compound; theory; remark; result
HfGe–diamond(111) interface; r²SCAN with HSE06 band edges; this method failed its lab check; "n-type SBH 4.03 eV; p-type SBH 1.27 eV"
P42/nmc ZrO2(001) on R3m GeTe(11-20); r²SCAN+rVV10; -; "interface separation energy 0.36 J/m²; closest atomic contact across the interface 2.19 angstrom; interfacial dipole shift -0.19 eV"
rhombohedral PdCoO2(01-12)/SnSe(100) (Pnma) interface; r²SCAN+rVV10; this method failed a lab check: work of separation; interface separation energy 0.72 J/m²
Fm-3m HfN(100) on Pm-3m CsCl(110); r²SCAN+rVV10 with HSE06 band edges; this method failed a lab check: a barrier's change between two metals on one substrate; "n-type SBH 0.88 eV; p-type SBH 5.71 eV"
β-Mo2N(001)/orthorhombic Cs2P3(001) interface; r²SCAN+rVV10; -; "closest atomic contact across the interface 3.38 angstrom; interfacial dipole shift 2.26 eV"
cubic TiC(100)/c-BN(110) interface; r²SCAN+rVV10; this method failed a lab check: work of separation; interface separation energy 0.45 J/m²
tetragonal CdAs2(110) with a hexagonal Pd2Si(11-21) overlayer; r²SCAN+rVV10 with HSE06 band edges; this method failed a lab check: a barrier's change between two metals on one substrate; "n-type SBH 0.27 eV; p-type SBH 0.64 eV"
Sn-ended SrSnO3(010) covered by Rh(111); r²SCAN+rVV10; this method failed a lab check: a work of adhesion's change between two substrates; "work of interfacial separation per unit area 2.10 J/m²; work of adhesion (lesser of the work of separation and twice the metal surface energy) 2.10 J/m²; Young's contact angle 102 deg"
MoSi2N4 on GaS; HSE06 with r²SCAN's spin-orbit shift; -; "theoretical band gap Eg of GaS 3.297 eV; theoretical band gap Eg of MoSi2N4 2.396 eV"
tetragonal TiAl3(101)/rhombohedral GeTe(11-20) interface; r²SCAN+rVV10; -; "closest atomic contact across the interface 2.46 angstrom; interfacial dipole shift 0.04 eV"
amorphous Y0.7Nd0.3O1.5 on monolayer WSe2; r2SCAN; "a learned potential made the glass; this method failed its lab check"; "gate insulator density ρ_ins 5.416 g/cc; optical permittivity of the dielectric 3.856"
monoclinic La2Si2O7(001)/trigonal Nd2O2Se(0001) interface; r²SCAN+rVV10; -; "interface separation energy 1.07 J/m²; closest atomic contact across the interface 2.17 angstrom; interfacial dipole shift -0.58 eV"